First-principles data

With r2SCAN, we obtain for Pb3Se2I2 [C2/m] a formation energy of -0.77 eV/atom. With HSE06, we obtain for BaSrC4 [Cm] (1:1 superlattice) a D_calc of 3.548 g/cm^3, an average nearest-neighbor distance ⟨dNN⟩ of 1.782 Å, an a of 7.887 Å, a unit-cell edge length b of 4.244 Å, a c of 8.027 Å and a conventional unit cell angle β of 108.0 °. Calculations on CoPdMnNi [R3m] (1:1 superlattice) with vdW-DF-cx (remark: doubtful: it includes the strain energy of another functional's geometry) yield a formation energy of 0.13 eV/atom. Calculations on Rh3Sn [Pm-3m] with PET-OMAD-S (machine-learned potential) yield a formation energy of -0.29 eV/atom. Calculations on PtPdNiGa [Pmmm] with HSE06 yield a magnetic moment per atom of 0.24 Bohr magnetons per atom. Calculations on Sc3Cu2 [P-3m1] with OFR2 yield a density of electronic states g(E) within roughly 0.4 eV on either side of the Fermi level of 0.953 states/eV per atom. With HSE06, we obtain for AlB2-type MgB2 [P6/mmm] a density of electronic states g(E) within roughly 0.4 eV on either side of the Fermi level of 0.183 states/eV per atom. Calculations on Hf2CoPd [Amm2] with LDA (remark: doubtful: it includes the strain energy of another functional's geometry) yield a formation energy of -0.54 eV/atom.